Calculated properties

Within DD-PBE0 on HSE06 geometries, a lithium atom occupying a zinc lattice site paired with a nitrogen atom occupying an oxygen lattice site in indium gallium zinc oxide (space group P2/m, No. 10) (Ga and Zn ordered in rows, charge +3, spin 1/2, on the O site with 2 Ga and 2 Zn at a mean 1.99 Å, about C1 symmetry, nucleus: Ga with 5 O at 1.86 to 2.12 Å, 3.25 Å from the atom with the most spin) (remark: the isotropic part lacks core polarization) is found to have an A_iso(⁶⁹Ga) of 27.1 MHz and a dipolar hyperfine coupling T(⁶⁹Ga) (A∥ = A_iso + 2T) of 2.94 MHz.

Within r²SCAN+rVV10, a defect-free In-O bonding site near the interface of an a-SiO2 film on a-InGaZnO4 (model 2) (0.4 Å into the amorphous SiO2 from interface 1, total charge 0, reaction: among the atoms of In-O + H2, a step that breaks H-H and forms In-H and O-H) (remark: one path at one site in one model; a more direct path may be much lower; not checked against measurements) is found to have an ETS − EIS of 1.58 eV and an Ea,rev of 0.22 eV.

Within transition-state theory on r²SCAN+rVV10, tricarbonyl(trimethylenemethane)ruthenium adsorbed on a full inhibitor layer of benzoic acid (bound by PhCOOH + OH* → C7H5O2* + H2O; 0.7 per nm²) on amorphous SiO2 with a methylated surface, used as a model of SiOCH, having 2.8 Si-CH3 and 1.4 OH per square nanometer (1.45 nm² cell, gas at 10 Pa) (remark: not checked against measurements; one patch of a glass that a learned potential made; the slab may have a lower form; with estimated vibrations) is found to have a log10 of the equilibrium site occupancy (fraction of sites) by the intact molecule at 250 °C, neglecting reactions of -8.7.

the unimolecular decomposition of the free VOBr2 cation to O + VBr2⁺ was studied in ωB97M-V//ωB97X-D3(BJ) (remark: not checked against measurements; unsure, as CCSD(T) disagrees), where its dissociation energy (T = 0 K) equals 4.59 eV.

interstitial O in amorphous In-Zn oxide (In:Zn = 1:3) (at a site where it rests at charge 0 as a peroxide ion, with O bonded to Zn at 2.08 Å, In at 2.27 Å, and O bonded to Zn at 2.02 Å, Zn at 2.02 Å, Zn at 2.05 Å, Fermi level at the conduction band minimum, against ½O2) was studied in HISS (remark: a learned potential made the glass; not checked against measurements, and a related check on crystals missed; one site in one model), where its E_f (q = 0) equals 0.93 eV.

An In atom (bonded to 5 O; to 6 O without the defect; 2.45 Å from the defect) at an O vacancy (charge +2; the missing O was bonded to 1 In, 1 Ga and 2 Zn; nearest metals Zn at 2.4 Å, In at 2.5 Å, Zn at 2.7 Å, Zn at 2.9 Å and Ga at 3.0 Å) in amorphous phase of In-Ga-Zn-O with 1:1:2 cation stoichiometry was studied in HSE06 on r²SCAN geometries (remark: such values missed their lab check, which had only other elements; a learned potential made the glass; includes a lasting rearrangement of the glass; the sign means little, as η is near 1), where its C_Q(¹¹⁵In) equals -285 MHz.

Within DLPNO-CCSD(T)/CBS//B3LYP-D4 plus ωB97M-V/SMD solvation, the reaction of Si(OH)F2-H with F⁻ in water that breaks the Si–H bond (3 further explicit waters, etchant at 1 mol/L, associative path) (remark: this method missed its lab check) is found to have a reactant-complex free energy at 25 °C, referenced to the free reactants of 18.6 kJ/mol, a G(adduct intermediate) − G(separated reactants) at 25 °C of -10.2 kJ/mol, a Gibbs energy of the second transition state relative to the separated reactants (Si-O forms, Si-H breaks and 3 H transfers, 25 °C) of 100.8 kJ/mol and a ΔG(separated reactants → product complex) at 25 °C of -101.4 kJ/mol.

CHCHCHC* dissociation to CHCHC* and CH* on the mixed Ni/Si termination of NiSi(010) (b < a < c setting) was studied in optB88-vdW//rev-vdW-DF2 (remark: not checked against measurements; the surface itself rearranges), where its surface reaction energy ΔE, each adsorbate in its own cell equals 0.13 eV.

the MoO2Br2 + NH3 → Mo(NH2O)(OH)Br2 addition transition state in the gas phase (triplet path, step 2 of 2) was studied in ωB97X-D3(BJ), where its r(H–N) of the scissile bond equals 1.15 angstrom, its Mayer bond order of the H–N bond broken in the reaction equals 0.70, its H-O internuclear distance for the bond formed in going from reactants to products equals 1.39 angstrom, its H-O MBO (bond formed on reaction) equals 0.30, its N-O internuclear distance for the bond formed in going from reactants to products equals 1.40 angstrom and its N-O MBO (bond formed on reaction) equals 1.03.

Within ωB97M-V//ωB97X-D3(BJ), dissociative ionization of gaseous RhCl(OH) into Rh(OH) + Cl⁺ + 2 e⁻ by electron impact (remark: not checked against measurements) is found to have a 0 K thermochemical limit for the reaction of 16.41 eV.

the conversion of adsorbed CH3C(O)CHCHCHCH and adsorbed oxygen into adsorbed CH3C(O)CHCHCHC and adsorbed OH on Rh(211) was studied in rev-vdW-DF2 (remark: not checked against measurements), where its surface reaction energy ΔE, each adsorbate in its own cell equals -0.71 eV.

the reaction NiCp(NO)* → Ni(NO)* + (Cp)* on Al/Ni-terminated NiAl(110) was studied in r²SCAN+rVV10//rev-vdW-DF2 (remark: this method puts whole depositions too far uphill), where its surface reaction energy ΔE, each adsorbate in its own cell equals 1.33 eV.